{"compound": "Sc2In2TeSe3", "space_group": "R3m", "method": "DFT (PBEsol)", "mixing enthalpy with respect to R3m ScInTe2 and R3m ScInSe2 [meV/atom]": 1.742}